The reaction O-H* + Si(NCO)4 → O-Si(NCO)3* + HNCO on methylated amorphous SiO2 with 2.8 Si-CH3/nm² and 1.4 OH/nm² (model of SiOCH) (in-plane cell area 1.45 nm²) was studied in r2SCAN+rVV10 (remark: one patch of a glass that a learned potential made; the slab may have a lower form), where its Bader charge of the reacting O atom at the transition state equals -1.57 e, its Bader charge of the reacting H atom at the transition state equals 0.64 e, its Bader charge of the reacting Si atom at the transition state equals 3.30 e and its Bader charge of the reacting N atom at the transition state equals -1.63 e.
Within r2SCAN+rVV10, the reaction O-H* + ZnEt2 → O-ZnEt* + C2H6 (ZnEt2 = diethylzinc) at a full inhibitor layer of butanethiol (bound by BuSH + OH* → C4H9S* + H2O; 3.3 per nm²) on amorphous HfO2 film surface with an areal OH density of 6.7/nm² (in-plane cell area 1.19 nm²) (remark: one patch of a glass that a learned potential made) is found to have a Bader charge of the reacting O atom at the transition state of -1.30 e, a Bader charge of the reacting H atom at the transition state of 0.49 e, a Bader charge of the reacting Zn atom at the transition state of 0.88 e and a Bader charge of the reacting C atom at the transition state of -0.38 e.